Simulation summary

Q: What does HISS give for the Sn<sub>Ga</sub> defect in Ga<sub>2</sub>Fe<sub>6</sub>B (space group P31m, #157) (1 in every 6 substituted)?
A: The density of states within about 0.4 eV of the Fermi level is 0.257 states/eV per atom, the spin polarisation near the Fermi level is 0.31 %, the net spin moment of the cell is 49.11 μB and the largest spin moment on one atom is 3.086 μB.

Task: estimate the HISS result for the neutral Va<sub>Au</sub> defect in AuPdPtMg (space group Pmmm, #47) (simulation box of 32 atoms).
Answer: density of states within about 0.4 eV of the Fermi level 0.329 states/eV per atom

Q: What does r2SCAN give for the neutral Sn<sub>Ta</sub> defect (site 1 of 2) in SnTa<sub>3</sub> (space group P4/mmm, #123) (supercell size: 32 atoms, chemical potential limit: Sn-rich)?
A: The formation energy is 1.2 eV.

Q: What does r²SCAN+rVV10 give for AlV<sub>15</sub> (space group Pm-3m, #221)?
A: The density of states within about 0.4 eV of the Fermi level is 1.375 states/eV per atom.

Task: estimate the PBEsol+SOC result for the (100) face of RuMnLaP<sub>2</sub> (space group I-4m2, #119) (d<sub>slab</sub> = 4.0 Å).
Answer: net magnetic moment 0.4 μB per atom

Q: What does PBEsol give for FeNb<sub>5</sub> (space group Cmmm, #65)?
A: The volume is 16 Å³ per atom.

Task: estimate the HSE06 result for the (10-10) face of Cu<sub>3</sub>Sc<sub>3</sub>SiGe<sub>2</sub> (space group P-62m, #189) (d<sub>slab</sub> = 5.6 Å) (remark: doubtful: it includes the strain energy of another functional's geometry).
Answer: surface energy 1.8 J/m²

Q: What does HSE06 give for Fr<sub>3</sub>OI (space group P6<sub>3</sub>/mmc, #194) (remark: doubtful)?
A: The hole mass (harmonic mean over directions) is 4.436 m_e.

Q: What does HSE06+D3(BJ) give for ordered In<sub>0.25</sub>Al<sub>0.75</sub>Te (space group P6<sub>3</sub>mc, #186)?
A: The computed widest gap near the Fermi level is 1.136 eV and the computed gap between filled and empty levels is 1.136 eV.

Q: What does HSE06 give for Zr2BTe (space group P63/mmc)?
A: The density of states within about 0.4 eV of the Fermi level is 0.359 states/eV per atom.

Q: What does OFR2 give for the W<sub>Al</sub> defect in AlMn (space group Pm-3m, #221) (x_W = 12.5%)?
A: The density of states within about 0.4 eV of the Fermi level is 0.827 states/eV per atom, the spin polarisation near the Fermi level is -16.09 %, the net spin moment of the cell is 21.6 μB and the largest spin moment on one atom is 2.876 μB.

Task: estimate the PBEsol result for the neutral S<sub>i</sub> defect in MgS (space group Pmmn, #59) (supercell size: 72 atoms, chemical potential limit: S-rich).
Answer: formation energy 0.4 eV

Task: estimate the HSE06 result for the I<sub>Se</sub> defect (site 2 of 4) in RuTa<sub>3</sub>Se<sub>8</sub> (space group Cm, #8) (1 in every 16 substituted) (remark: doubtful: it includes the strain energy of another functional's geometry).
Answer: substitution energy 0.1 eV

Task: estimate the HSE06+D3 result for a sheet of Hf2S3Se (space group P21/m) (2 layers).
Answer: mean distance to the nearest neighbour 2.553 Å, height between the outermost atoms 9.172 Å and mean spacing of the layers 6.264 Å

Q: What does r2SCAN give for the neutral Va<sub>P</sub> defect (site 3 of 3) in CuGe<sub>2</sub>P<sub>3</sub> (space group Cc, #9) (vs. pure elements, 36 atoms/cell)?
A: The formation energy is 2.1 eV.

Task: estimate the HSE06 result for the (110) face of Zr<sub>2</sub>Lu<sub>2</sub>O<sub>7</sub> (space group C2/m, #12) (d<sub>slab</sub> = 16.3 Å).
Answer: computed smallest direct gap 5.007 eV